DFT results

At the LDA level, P21/c monoclinic ZrO2 with cation-site Sc (12.5%) and anion-site F (6.25%) (zero pressure, one Zr28Sc4O60F4 SQS) (remark: not checked against measurements) shows an ε∞ (mean) of 5.09. At the LDA level, (Al, Ta) co-doped monoclinic Hf0.5Zr0.5O2 (P21/c) with 6.25% Al and 6.25% Ta on the cation sites (zero pressure, one Hf14Zr14Al2Ta2O64 SQS) (remark: not checked against measurements) shows an ε∞ (mean) of 5.12. According to GGA-PBEsol, (Al, Ta) co-doped monoclinic HfO2 (P21/c) with 3.12% Al and 3.12% Ta on the cation sites (zero pressure, one Hf30AlTaO64 SQS) (remark: not checked against measurements) has an ε∞ (mean) of 4.96. According to r²SCAN, P21/c monoclinic ZrO2 with cation-site Ga (3.12%) and anion-site F (1.56%) (zero pressure, one Zr31GaO63F SQS) (remark: not checked against measurements) has an ε∞ (mean) of 4.80.